Calculated properties

DFT (r2SCAN) predicts that MgZnAl2Sb2Te2 [Pm] has an energy of formation of -0.51 eV/atom.
DFT (r2SCAN) gives AlRhO<sub>3</sub> [R3m] (temperature: 300) a lattice thermal conductivity in its best direction at 300 K by the Boltzmann equation in r2SCAN of 111.93 W/(m K), a mean lattice thermal conductivity with one isotope of each element at 300 K by the Boltzmann equation in r2SCAN of 90.58 W/(m K), a share of the heat-carrying phonons' scattering that is by four-phonon collisions at 300 K by the Boltzmann equation in r2SCAN of 1.9 %, a free path beyond which half of the heat is carried at 300 K by the Boltzmann equation in r2SCAN of 116.8 nm, a lattice thermal conductivity along a at 300 K by the Boltzmann equation in r2SCAN of 111.93 W/(m K) and a lattice thermal conductivity along b at 300 K by the Boltzmann equation in r2SCAN of 111.93 W/(m K).